r²SCAN predicts that one F atom replacing one O atom in amorphous Ga-Zn oxide (Ga:Zn atomic ratio 1:2) (charge -1, as a fluoride ion, with two electrons trapped near it, with F bonded to Ga at 1.87 Å, Zn at 2.16 Å, Zn at 2.28 Å) (remark: a learned potential made the glass) has an ω_max of the defect (harmonic, host fixed) of 452 1/cm and a QTAIM charge of that F atom of -0.81 e.